formula & symmetry & system & functional & remark & energy of substitution [eV] \\
\hline
Ta & Im-3m & Cr substituting for Ta, 1 in 32 & AM05 & doubtful: it includes the strain energy of another functional's geometry & 0.41 \\
rhombohedral Sr3Au2 & R-3 & In replacing Au (In_Au), substituted fraction x = 1/12 & PET-MAD-S 1.6 (machine-learned potential) & - & 0.77 \\
orthorhombic RuIrO4 & Cmmm & N replacing O (N_O) (next to 2 Ir and 1 Ru), substituted fraction x = 1/16 & DFT-r2SCAN & - & 2.18 \\
6R-tantalum disulphide & - & Cu replacing Ta (Cu_Ta) (site 1 of 2), substituted fraction x = 1/8 & rVV10 & - & 3.19 \\
orthorhombic dicalcium stannate & Pbam & B replacing Sn (B_Sn), substituted fraction x = 1/4 & DFT-r2SCAN & - & 1.53 \\
SrPdF6 & R-3 & S substituting for F, 1 in 24 & SevenNet-l3i5 (machine-learned potential) & - & 2.95 \\
orthorhombic CuMnRhSe4 & Imma & As replacing Se (As_Se) (next to 1 Cu, 2 Mn and 1 Rh), substituted fraction x = 1/16 & DFT-HSE06 & not the ground state; doubtful: it includes the strain energy of another functional's geometry & 1.00 \\
triclinic ordered InP0.5Sb0.5 & P1 & Ge replacing Sb (Ge_Sb) (site 2 of 2), substituted fraction x = 1/9 & PET-OMAD-S (machine-learned potential) & - & 0.71 \\
monoclinic SnPtSe4 & C2/m & Bi replacing Se (Bi_Se) (next to 2 Pt and 1 Sn), substituted fraction x = 1/24 & optB88-vdW & - & 0.87 \\
orthorhombic Mg2Cd3S4Se & Imm2 & Te replacing S (Te_S) (site 2 of 4), substituted fraction x = 1/20 & SevenNet-0 (machine-learned potential) & - & 0.53 \\
triclinic Mo2V2S7Se & P1 & Sb replacing S (Sb_S) (site 1 of 7), substituted fraction x = 1/14 & rVV10 & - & 2.13 \\
monoclinic ZnGePAs & Cc & Te replacing P (Te_P), substituted fraction x = 1/8 & DFT (LDA) & doubtful: it includes the strain energy of another functional's geometry & 0.96 \\
tetragonal RhCu3 & I4/mmm & Li replacing Cu (Li_Cu) (site 1 of 2), substituted fraction x = 1/24 & PET-OMat-S (machine-learned potential) & - & -0.35 \\
orthorhombic V3MnIr4 & Cmmm & Cu replacing Ir (Cu_Ir) (site 2 of 2), substituted fraction x = 1/16 & PET-OMat-S (machine-learned potential) & - & 1.22 \\
AlB2-type VB2 & P6/mmm & La substituting for V, 1 in 8 & DFT-PBEsol & - & 6.25 \\
monoclinic LaCuS2 & P21/c & I replacing S (I_S) (3-fold site), substituted fraction x = 1/16 & OFR2 & doubtful: it includes the strain energy of another functional's geometry & 1.81 \\